sapphire (alumina), oxygen-site arsenic (AsO), net spin 1 μB at charge +4 and 0 μB at charge +3
functional: r2SCAN meta-GGA
remark: it has rearranged away from the named sites; an unsure charge correction; this method missed its lab check
transition level (4+/3+) above E_v: 2.25 eV
transition level (4+/3+) below E_c: 4.90 eV

monoclinic hafnium oxide (P21/c, monoclinic), hafnium–oxygen divacancy (VHf–VO), on the O site with 3 Hf neighbours at a mean 2.08 Å, net spin 2 μB at charge +2 and 1 μB at charge +1
functional: HSE06 hybrid DFT
double donor level (2+/1+) above E_v: 0.65 eV
double donor level (2+/1+) below E_c: 5.07 eV